formula & symmetry & system & method & remark & result \\
\hline
SrCu2Al3 & Cmcm, no. 63 & Sn dopant on an Al site (SnAl) (7-fold site), 1 in 12 & r2SCAN & - & substitutional energy 0.3 eV \\
CoAg4Al3 & Pmm2, no. 25 & Fe dopant on a Co site (FeCo), 1 in 4 & WC & - & DOS near EF (about ±0.4 eV) 0.463 states/eV per atom; spin polarization near the Fermi level -17.76 %; M_tot per cell 3.271 μ_B; largest local magnetic moment (spin contribution) 2.358 μ_B \\
Mg4PdAl(100) & I422, no. 97 & 10.1 Å film & HSE06 & - & vacuum work function 3.6 eV \\
V6MoAl & Pm-3, no. 200 & neutral Al vacancy (Vac_{Al}), 32-atom cell, from the pure elements & r2SCAN & - & E_form 4.4 eV \\
ScRh6P4 & P-6 & Ru substituting for Rh (11-fold site), 1 in 18 & r²SCAN+SOC & - & DOS near EF (about ±0.4 eV) 0.448 states/eV per atom \\
Hf2Co6B & - & (111) film, about 9 Å thick (on the ordered crystal's own axes), with Fe for the outermost Co & r2SCAN & - & magnetic moment per atom 0.9 μB per atom \\
Na2UO4 & Pbam & (100) surface, 14.2 Å film & MS0 & doubtful: it includes the strain energy of another functional's geometry & surface formation energy 0.5 J m-2 \\
CaScTiPt2(100) & I-4m2, no. 119 & 6.6 Å film & r2SCAN & - & surface formation energy 1.4 J m-2 \\
MgMnAu2(110) & P4/mmm, no. 123 & 4.5 Å film & BLYP & doubtful: it includes the strain energy of another functional's geometry & surface formation energy 0.8 J m-2 \\
Au3In4Sb2 & Immm, no. 71 & - & PBEsol & doubtful & DOS near EF (about ±0.2 eV) 0.288 states/eV per atom \\
Ba3HfSn2O9 & P-3m1, no. 164 & Na dopant on a Ba site (NaBa) (site 2 of 2), 1 in 9 & PBEsol & doubtful & M_tot per cell 0.979 μ_B \\
TiMoAlC(11-20) & P6_3mc, no. 186 & 6.0 Å film & HSE06 & doubtful: it includes the strain energy of another functional's geometry & surface formation energy 2.8 J m-2 \\
In3GaV4O16 & C2, no. 5 & - & B1WC & - & calculated band gap 3.0 eV \\
ScMnRuSi2 & I-4m2, no. 119 & neutral Mn on the Sc site (MnSc), 25-atom cell, from the pure elements & r²SCAN+rVV10 & doubtful: it includes the strain energy of another functional's geometry & E_form 2.6 eV \\
CaAuInGa(100) & C2/m, no. 12 & 5.2 Å film & PBEsol & - & DOS near EF (about ±0.2 eV) 0.627 states/eV per atom \\
SnTeS4 & C2/m, no. 12 & isolated sheet, 2 layers & HSE12 & - & EA 4.8 eV \\
Ir4Ni(100) & I4/m, no. 87 & 14.9 Å film & vdW-DF3-opt2 & doubtful: it includes the strain energy of another functional's geometry & surface formation energy 3.6 J m-2 \\
cubic strontium nickel molybdate & - & - & PBEsol & - & B0 159 GPa \\
Y2OsNiGe4 & Pm, no. 6 & - & PBEsol & - & volume per atom 18 Å^3/atom \\
Mg2AuAg & - & (110) film, about 9 Å thick, with Pd for the outermost Ag & HSE06 & doubtful & DOS near EF (about ±0.2 eV) 0.332 states/eV per atom \\
La2WO6 & P21/c & - & PBEsol & - & calculated maximum gap around the Fermi energy 3.124 eV; calculated electronic gap between occupied and empty levels 3.124 eV \\
Ca2CuGa3Al4 & C222, no. 21 & In dopant on a Ga site (InGa) (5-fold site), 1 in 9 & HSE06 & - & substitutional energy 0.6 eV \\
Na3BrI2 & Immm & neutral I-on-Br antisite, 30-atom cell & r2SCAN & - & calculated maximum gap around the Fermi energy 4.412 eV; calculated electronic gap between occupied and empty levels 4.412 eV \\
Ga5P3Se3 & Pm & S substituting for Se (2-fold site), 1 in 9 & HSE06 & - & substitutional energy -0.2 eV \\